Simulation summary

## Ti$_{2}$AgAl$_{3}$ intermetallic [P3m1, trigonal], (11-20)-oriented surface, film 8.7 angstroms in thickness
HSE12s results
remark: doubtful: it includes the strain energy of another functional's geometry
surface formation energy: 1.4 J m-2

## hafnium titanium vanadium selenide HfTiV$_{2}$Se$_{8}$, neutral Se monovacancy (next to 2 Hf and 1 V) in a sheet, 36-site supercell
DFT-r2SCAN results
remark: doubtful
M$_{tot}$ per cell: 8.007 μ_B

## SrAsH [P2$_{1}$/m, monoclinic], As-site Se, site fraction 1/16
r2SCAN+D3(BJ)-ATM results
remark: doubtful
substitutional energy: -0.2 eV

## Y$_{4}$P$_{3}$Se [I4/mmm, tetragonal], Y-site Bi (next to 5 P and 1 Se), site fraction 1/16
rev-vdW-DF2 results
remark: doubtful: it includes the strain energy of another functional's geometry
substitutional energy: 4.4 eV

## barium strontium rhodium oxide BaSr$_{2}$RhO$_{5}$ [Immm, orthorhombic], (010)-oriented surface, film 5.9 angstroms in thickness
rVV10+SOC results
remark: doubtful: it includes the strain energy of another functional's geometry
surface formation energy: 1.6 J m-2

## PuSi$_{2}$ (plutonium disilicide) [P6/mmm, hexagonal]
DFT (LDA) results
remark: not the ground state
density of states within about 0.4 eV of the Fermi energy: 1.978 states/eV per atom
spin polarization ratio near the Fermi energy: 67.41 %
maximum spin magnetic moment on a single atom: 4.670 μ_B

## Cd$_{2}$ZnSSe$_{2}$ [P3m1, trigonal]
DFT-PBEsol results
calculated E$_{gap}$: 0.7 eV

## W$_{2}$SSe$_{2}$Te [P3m1, trigonal]
HSE06+D3(BJ) results
calculated maximum gap around the Fermi energy: 0.923 eV
calculated highest occupied to lowest unoccupied eigenvalue gap: 0.923 eV